Within TASK, interstitial O near the interface of amorphous HfO2 on amorphous Al2O3 (1.9 Å into the amorphous Al2O3 from interface 1, bonded to 1 Al + 2 Hf at charge +2, bonded to 2 Al + 1 Hf at charge -2) (remark: one site in one model; shallow levels aren't counted; the defect moves or rebonds away from this site; its depth differs with its charge) is found to have a stable charge with the Fermi level at the VBM of amorphous HfO2 of 2 e and a stable charge with the Fermi level at the CBM of amorphous HfO2 of -2 e.
an O vacancy near the interface of amorphous HfO2 on amorphous SiO2 (2.0 Å into the amorphous HfO2 from interface 1) was studied in HSE06 (remark: one site in one model; shallow levels aren't counted; the defect moves or rebonds away from this site; a lower structure may be missing), where its stable charge with the Fermi level at the VBM of amorphous HfO2 equals 2 e and its stable charge with the Fermi level at the CBM of amorphous HfO2 equals -2 e.